Computed values

| Formula | Space group | Case | experimental value | Functional | Remark | Result |
|---|---|---|---|---|---|---|
| Li2TlGaTe4 (lithium thallium gallium telluride) | I-4 | uniaxial strain ε = +1% along [001] | - | GGA-PBEsol | - | volume per atom 31.4 A^3/atom |
| LaPtIn3 intermetallic | I4mm | - | - | BEEF-vdW | - | minimum optical phonon frequency ω_min at the Γ point (imaginary modes negative) 36.81 cm-1 |
| Cs2Sn2PSb | P3m1 | - | - | HSE | - | calculated direct band gap 0.731 eV |
| Sr2SnF8 (strontium tin fluoride) | C2/m | - | - | RS-DDH | - | calculated band gap 9.95 eV |
| Ta4CO3 | Pm-3m | - | - | TPSS | doubtful: it includes the strain energy of another functional's geometry | mixing energy relative to TaC and TaO in the Fm-3m structure -29.56 meV atom⁻¹ |
| Ta4AlGe (tantalum aluminum germanide) | I422 | - | - | MS-B86bl | - | volume per atom 16.7 A^3/atom |
| BaPb3Se4 | Cmmm | on the lattice of BaPb3S4 | - | r²SCAN | doubtful | total (electronic + ionic) dielectric constant 70.7 |
| NaCN | Pnma | - | NaCN (Fm-3m): formation enthalpy -87.5 kJ/mol (298 K) | r²SCAN | - | formation enthalpy -0.28 eV/atom |
| Hg3ZnSe4 (mercury zinc selenide) | R3m | under biaxial strain of +1% in the (11-20) plane | - | r2SCAN+D4 | - | volume per atom 27.7 A^3/atom |
| NbAu | Pmma | - | - | GGA-PBEsol | without LO-TO splitting | highest Γ-point phonon frequency 206 cm-1 |
| In3Al2N4As | R3m | - | - | WC | doubtful: it includes the strain energy of another functional's geometry | formation enthalpy -0.40 eV/atom |
| Ta2MoIr intermetallic | P4/mmm | - | - | r²SCAN | - | D_calc 16.48 g/cm3; mean NN distance 2.766 angstrom; lattice constant a 3.233 angstrom; c lattice constant 6.269 angstrom; average distance from the Ir site to its 8 nearest neighbors 2.783 angstrom |
| MgZnO2 (magnesium zinc oxide) | P4/mmm | uniaxial strain ε = -3% along [110] | - | BEEF-vdW | - | elastic strain energy 5.257 meV atom⁻¹; uniaxial stress (tension positive) -5.689 GPa |
| 3R-WS2 | R3m | -2.4% uniaxial strain along [1-100], other dimensions held | unstrained WS2 (3R, R3m): optical gap 2.07 eV | LDA | - | calculated band gap 1.08 eV |
| MoW2RuCN | Imm2 | - | - | r2SCAN+SOC | - | density of states N(E) averaged over approximately E_F ± 0.4 eV 0.556 states/eV per atom; mixing energy relative to Mo3RuCN and W3RuCN in the Imm2 structure 7.453 meV atom⁻¹ |
| CdPb3Se3Te | R3m | - | - | DD-RSH-CAM | - | calculated band gap 1.58 eV |